Calculated properties

* rhombohedral CoRh₂SeS₃ [R3̄m]: GGA-PBEsol bulk elastic modulus 150 GPa
* epsilon-FeSi-type NiSi, zinc substituting for silicon (ZnSi), 1 of 16 replaced: DFT-LDA (remark: doubtful: it includes the strain energy of another functional's geometry) energy of substitution -0.9 eV